DFT results

r2SCAN+rVV10 gives a surface N atom (bonded to H, N and 2 Si; donating an H bond to N; 1.4 Å below the adsorbate-free surface's top heavy atom) beside reacted XeF2 (split into Xe (with no bond to the surface), F (with no bond to the surface) and F (on Si)) on β-Si3N4(0001) with 6.0 NH2 and 6.0 NH per nm² (coverage 0.67 per nm²) (remark: other products may be lower) a bond length N-H of 1.12 Å, a bond length N-N of 1.45 Å, a shortest bond length N-Si of 1.83 Å, a longest bond length N-Si of 1.84 Å and a hydrogen-bond length from H to its acceptor (donated to N) of 1.58 Å.